{"compound": "antiperovskite SnCa₃O", "space_group": "Pm-3m", "system": "phosphorus dopant on a tin site, 1-in-8 replacement", "method": "DFT-r2SCAN", "remark": "doubtful", "M_tot per cell [Bohr magnetons]": 0.250, "maximum spin magnetic moment on a single atom [Bohr magnetons]": 0.006}